First-principles data

Task: estimate the r2SCAN on r2SCAN+rVV10 geometries result for a Cl atom (in Cl2HHfO; bonded to Hf; one of 2 alike) of the adsorbed product of the step O-HfCl3* + H2O → O-HfCl2(OH)* + HCl (earlier: HfCl4 binds at O-H and loses Cl as HCl) on α-cristobalite SiO2(101) surface with 4.9 single silanol groups per nm² (coverage 0.61 per nm²) (remark: the product may have lower forms).
Answer: Bader charge of Cl (ground state) -0.62 e, Bader charge of Cl (with the core hole, counting its charge) 0.11 e, adsorbate's gain of Bader electrons with the core hole (which overstates the charge transfer) 0.16 and range of the initial-state Cl 2p3/2 shifts over the like atoms (highest less lowest) 0.17 eV

Task: estimate the r2SCAN result for Te on O's site in monoclinic HfO2 (P21/c) (on the O site with 3 Hf neighbours at a mean 2.08 Å, net spin 1 μB at charge +3 and 0 μB at charge +2, in a metastable form at charge +3) (remark: it has rearranged away from the named sites; one charge is never the lowest (negative U); such values missed their lab check).
Answer: relaxation energy (charge +3, from the geometry of charge +2) 0.87 eV, Huang Rhys factor (charge +3, from the geometry of charge +2) 22, effective phonon energy (charge +3, along the +3/+2 configuration coordinate) 31 meV, relaxation energy (charge +2, from the geometry of charge +3) 0.93 eV, Huang Rhys factor (charge +2, from the geometry of charge +3) 24 and effective phonon energy (charge +2, along the +3/+2 configuration coordinate) 31 meV

Q: What does r2SCAN give for the contact between (111)-oriented fcc Cu and (0001)-oriented hcp Ru with an interlayer of 6.8 F atoms per nm² (listed from the bottom up, matched at 13:12 surface cells, strained by up to 1.4%, each crystal's close-packed rows turned from the last one's by 16°) (remark: this method missed its lab check; an idealized interface; the parted faces rebuild; a lower structure may exist)?
A: The work of separation (at the weakest cut) is 1.53 J/m².

Task: estimate the DD-PBE0 result for H at an interstitial site in low-density amorphous InGaZnO4, ρ = 4.75 g cm⁻³ (remark: a learned potential made the glass; only 16 of 32 sites gave a value; leaves out levels buried in the valence band).
Answer: standard deviation over sites of the filled Kohn-Sham level of H (charge -1) 0.14 eV

Q: What does optB88-vdW//rev-vdW-DF2 give for the reaction CH2C(C)C(CH3)CO* → CHC(C)C(CH3)CO* + H* on Ru(10-15) (remark: the same calculation in rev-vdW-DF2 missed its lab check; the barrier may be far too high, as the path may not begin at the reactant's lowest pose)?
A: The activation barrier from the adsorbed reactant is 0.88 eV.

Task: estimate the PBEsol result for the band of the symmetric C-H stretch of CH2 bonded to two C (mixed with the symmetric C-H stretch of CH2 bonded to C and Si; one mode per cell) at the reacting site after the step Si-H* + Si(nPr)(OMe)3 → Si-Si(nPr)(OMe)2* + MeOH on Si(100)-(2×1):H with one H bonded to each Si of every dimer (1.2 nm² cell) (remark: not checked against measurements; the product may have lower forms).
Answer: infrared intensity (per cell, field normal to the surface) 12 km/mol

Q: What does transition-state theory on r2SCAN+rVV10 give for the reaction Si-CH3 + H2 → Si-H + CH4 of one molecule with one Si-CH3 bond in low-k organosilicate glass (SiCOH) with a 2:3 CH3:Si ratio (Si27C18O45H54 supercell) (at one 1.84 Å bond picked as typical, with the attacked Si bonded to 3 O and 1 C, and the leaving C to 3 H and 1 Si at angles of 110°, 110° and 111° to the bond) (remark: not checked against measurements; the glass is a bond-switching model; other bonds change too; no tunnelling or back reaction)?
A: The log10 of the prefactor in s⁻¹ (including the zero-point term, 25 °C) is 8.6, the log10 of the rate constant in s⁻¹ (once the molecule is beside the bond, 400 °C) is -14.3, the log10 of the rate per bond in s⁻¹ (in equilibrium with the gas at 1 bar, 400 °C) is -16.1, the log10 of the prefactor in s⁻¹ (including the zero-point term, 400 °C) is 8.6, the log10 of the rate constant in s⁻¹ (once the molecule is beside the bond, 900 °C) is -4.7 and the log10 of the rate per bond in s⁻¹ (in equilibrium with the gas at 1 bar, 900 °C) is -6.4.

Q: What does r2SCAN+rVV10 give for BaTiO3 (perovskite, 8 f.u. cell, 3 Sn in place of Ti) (one quasi-random cell, stress-free) (remark: not checked against measurements)?
A: The energy relative to 0.625 perovskite BaTiO3 + 0.375 perovskite BaSnO3 is -2.6 meV per formula unit.

Q: What does r2SCAN with spin–orbit coupling give for LuPtAl (Pnma) (r2SCAN structure, axes b < a < c)?
A: The product ρλ of resistivity and mean free path (constant mean free path, along a) is 17.7 ×10⁻¹⁶ Ω m², the product ρλ of resistivity and mean free path (constant mean free path, along b) is 16.4 ×10⁻¹⁶ Ω m², the product ρλ of resistivity and mean free path (constant mean free path, along c) is 34.0 ×10⁻¹⁶ Ω m² and the product ρλ of resistivity and mean free path (constant mean free path, from the conductivity's mean over directions) is 20.4 ×10⁻¹⁶ Ω m².

Q: What does detailed balance with unit sticking on r2SCAN+rVV10//rev-vdW-DF2 give for adsorbed BHI2 on Cu(111) (remark: the same calculation in rev-vdW-DF2 missed its lab check on binding energies; some starts fell apart, so it may be short-lived)?
A: The log10 of the desorption rate constant in s⁻¹ (200 °C) is 7.8, the log10 of the desorption rate constant in s⁻¹ (300 °C) is 9.2 and the log10 of the desorption rate constant in s⁻¹ (400 °C) is 10.2.

Task: estimate the HSE06 on r2SCAN geometries result for an O atom (bonded to 2 In, 1 Ga and 1 Zn; 2.78 Å from the defect) at interstitial H (charge -1; as H on metal; nearest metals In at 1.9 Å, In at 2.1 Å, Ga at 2.2 Å, Zn at 3.0 Å and Zn at 3.1 Å) in amorphous 5:1:3 indium-gallium-zinc oxide (remark: such values missed their lab check; a learned potential made the glass; usually not the lowest form at this charge).
Answer: quadrupole coupling C_Q of ¹⁷O 2.53 MHz

Q: What does PBEsol ΔSCF on r2SCAN+rVV10 geometries give for an N atom (in C2H6N; bonded to 2 C, and to Ti of the surface) of the adsorbed product of the step Hf(NMe2)4 → Hf(NMe2)3* + NMe2* on bare rutile TiO2(110) (coverage 0.87 per nm²) (remark: not checked against measurements; the product may have lower forms)?
A: The core-level N 1s binding-energy shift (relative to N bonded to 2 C and Hf in gaseous Hf(NMe2)4) is 0.55 eV.